Compound, Case, Method, Remark, Result
bare TiN(100), "reaction [C2H5O]* + RuCp2 → C5H5* + [C2H5O]Ru(C5H5) (RuCp2 = bis(cyclopentadienyl)ruthenium) at a full inhibitor layer of ethanol (bound by EtOH → C2H5O* + ½ H2; 6.7 per nm²), less one molecule per cell,, 1.78 nm² cell", r²SCAN+rVV10, "not checked against measurements; a lower path may exist; from a constrained structure, not a true saddle", "transition-state level, with the zero of energy at the separated reactants 4.02 eV"
amorphous Ta2O5 film surface with an areal OH density of 4.7/nm², "reaction O-H* + MoCl5 → O-MoCl4* + HCl at a full inhibitor layer of acetic acid (bound by AcOH + OH* → C2H3O2* + H2O; 3.9 per nm²), less one molecule per cell,, simulation cell cross-section 1.27 nm²", HSE06-D3(BJ)//r²SCAN+rVV10, not checked against measurements; one patch of a glass that a learned potential made; the slab has a lower form, "transition-state level, with the zero of energy at the separated reactants -0.87 eV; surface reaction barrier starting from the adsorbed state 0.95 eV; TS energy on the inhibited surface relative to that on the uninhibited surface, each at its best site 1.59 eV; E(adsorbed products) − E(separated reactants) -1.97 eV; reaction energy to the fully separated products, referenced to the separated reactants -1.65 eV"
bare Ru(0001), "reaction [C7H5O]* + Hf(NMe2)4 → NMe2* + [C7H5O]Hf(NMe2)3* (Hf(NMe2)4 = tetrakis(dimethylamido)hafnium) at a full inhibitor layer of benzaldehyde (bound by benzaldehyde → C7H5O* + ½ H2; 2.5 per nm²), less one molecule per cell,, 1.57 nm² cell", r²SCAN+rVV10, "not checked against measurements; from a constrained structure, not a true saddle; the true top may be higher", "transition-state level, with the zero of energy at the separated reactants -0.94 eV"
amorphous Si3N4 with 4.3 NH2 and 4.3 NH per nm², "reaction [C4H11N]* + HfCl4 → [C4H11N]·HfCl4* at a full inhibitor layer of butylamine (bound by BuNH2 → C4H11N*; 1.7 per nm²), 1.16 nm² cell", r²SCAN+rVV10, not checked against measurements; an unconfirmed saddle; its edge-sharing tetrahedra may be unusually reactive; one patch of a glass that a learned potential made; the reference layer relaxed to a lower form; the slab has a lower form, "transition-state level, with the zero of energy at the separated reactants -0.79 eV; surface reaction barrier starting from the adsorbed state 1.58 eV"
amorphous SiO2 film surface with an areal OH density of 4.1/nm², "reaction O-H* + Hf(MeCp)2Me2 → O-Hf(MeCp)2Me* + CH4 (Hf(MeCp)2Me2 = dimethylbis(methylcyclopentadienyl)hafnium) at a full inhibitor layer of (dimethylamino)trimethylsilane (bound by SiMe3(NMe2) + H* → SiC3H9* + C2H7N; 2.8 per nm²), simulation cell cross-section 1.45 nm²", rev-vdW-DF2//r²SCAN+rVV10, "not checked against measurements; from a constrained structure, not a true saddle; one patch of a glass that a learned potential made; the slab has a lower form", "transition-state level, with the zero of energy at the separated reactants 1.89 eV; surface reaction barrier starting from the adsorbed state 2.49 eV; TS energy on the inhibited surface relative to that on the uninhibited surface, each at its best site 2.35 eV"
amorphous HfO2 with 6.7 OH per nm², "reaction O-H* + Hf(MeCp)2Me(OMe) → O-Hf(MeCp)2Me* + MeOH (Hf(MeCp)2Me(OMe) = methoxo(methyl)bis(methylcyclopentadienyl)hafnium) at a full inhibitor layer of (dimethylamino)trimethylsilane (bound by SiMe3(NMe2) + H* → SiC3H9* + C2H7N; 2.5 per nm²), 1.19 nm² cell", optB88-vdW//r²SCAN+rVV10, "not checked against measurements; a surface atom is drawn up, over an unknown barrier; an unconfirmed saddle; one patch of a glass that a learned potential made", "transition-state level, with the zero of energy at the separated reactants 1.13 eV; surface reaction barrier starting from the adsorbed state 2.22 eV; TS energy on the inhibited surface relative to that on the uninhibited surface, each at its best site 1.90 eV"
clean (110) surface of tungsten, "reaction [C2H5O]* + HfI4 → I* + [C2H5O]HfI3 at a full inhibitor layer of ethanol (bound by EtOH → C2H5O* + ½ H2; 6.7 per nm²), less one molecule per cell,, simulation cell cross-section 1.48 nm²", r²SCAN+rVV10, "not checked against measurements; a lower path may exist; from a constrained structure, not a true saddle; the reference layer relaxed to a lower form; the top may be a constrained point on the way into the layer", "transition-state level, with the zero of energy at the separated reactants 1.05 eV"
amorphous Al2O3 film surface with an areal OH density of 7.2/nm², "reaction O-H* + MoOF4 → O-MoOF3* + HF at a full inhibitor layer of aniline (bound by aniline + OH* → C6H6N* + H2O; 4.5 per nm²), less one molecule per cell,, simulation cell cross-section 1.11 nm²", rev-vdW-DF2//r²SCAN+rVV10, not checked against measurements; a higher saddle may lie on the way; one patch of a glass that a learned potential made; the slab has a lower form, "transition-state level, with the zero of energy at the separated reactants 0.55 eV; surface reaction barrier starting from the adsorbed state 1.44 eV; TS energy on the inhibited surface relative to that on the uninhibited surface, each at its best site 1.59 eV"
"4H-polytype SiC, (000-1) surface with bilayer steps, remaining dangling bonds terminated by H", "reaction SiH3CH3(g) → SiH2CH3* + H* (dissociative adsorption) at two neighbouring atoms of a step's edge (bare Si and bare Si), periodic surface cell, 2.62 nm²", rev-vdW-DF2//r²SCAN+rVV10, r2SCAN+rVV10 missed its lab check on barriers; a barrierless path may exist; a spin crossing wasn't calculated; a structure isn't fully relaxed; its electronic state is in doubt, ΔE‡ measured from the infinitely separated reactants -0.34 eV
adsorbate-free Cu2O(111), "ligand transfer O* + NbF5 → O-NbF4* + F*, which hands F to a top Cu atom (originally bonded to 1 O), 1.24 nm^2 surface supercell", RPBE//r²SCAN+rVV10, not checked against measurements; a higher saddle may lie on the way; a lower path may exist; a spin crossing wasn't calculated; much of the barrier may be the way back from a partly reacted state, "relative energy of the transition state, with the separated reactants as zero 0.07 eV; reverse reaction barrier -0.01 eV"
clean (110) surface of molybdenum, "reaction Mo(NMe2)4 → Mo(NMe2)3* + NMe2* (Mo(NMe2)4 = tetrakis(dimethylamido)molybdenum) at a full inhibitor layer of acetic acid (bound by AcOH → C2H3O* + O* + ½ H2; 3.9 per nm²), simulation cell cross-section 1.54 nm²", r²SCAN+rVV10, "not checked against measurements; the inhibitors move aside, over an unknown barrier; the top may be a constrained point on the way into the layer", "transition-state level, with the zero of energy at the separated reactants 0.51 eV; TS energy on the inhibited surface relative to that on the uninhibited surface, each at its best site 4.78 eV"
organosilica glass (SiCOH) with Si:CH3 = 3:2 (model composition Si27C18O45H54), "reaction Si-O + NH3 → Si-NH2 + H-O of one molecule with one Si-O bond, at a typical Si–O–Si linkage of 139°, breaking bond 1.61 Å, target Si bonded to 4 O, leaving O to 2 Si", rev-vdW-DF2 on r²SCAN+rVV10 geometries, "barely checked against measurements; the glass is a bond-switching model; probably about 0.2 eV too low, to judge by coupled cluster on molecules", TS energy (relative to the isolated molecule and bare glass) 1.59 eV; activation energy E_a from the lowest-energy pre-reaction state at the bond 1.75 eV
hydroxylated monoclinic ZrO2(-111) with 4.5 bridging OH nm⁻², "reaction O-H* + Hf(NMe2)4 → O-Hf(NMe2)3* + HNMe2 (Hf(NMe2)4 = tetrakis(dimethylamido)hafnium), simulation cell cross-section 1.33 nm²", rev-vdW-DF2//r²SCAN+rVV10, r2SCAN+rVV10 missed its lab check on barriers, "transition-state level, with the zero of energy at the separated reactants -1.88 eV"
organosilicate glass (SiCOH) with one methyl group to each Si (modelled as Si22C22O33H66), "reaction Si-O + HBr → Si-Br + H-O of one molecule with one Si-O bond, at one 1.63 Å bond picked as typical, with the attacked Si bonded to 3 O and 1 C, and the leaving O to 2 Si at an angle of 130° to the bond", PBE0-D3(BJ) on r²SCAN+rVV10 geometries, "barely checked against measurements; the glass is a bond-switching model; probably about 0.2 eV too low, to judge by coupled cluster on molecules", TS energy (relative to the isolated molecule and bare glass) 1.17 eV; activation energy E_a from the lowest-energy pre-reaction state at the bond 1.48 eV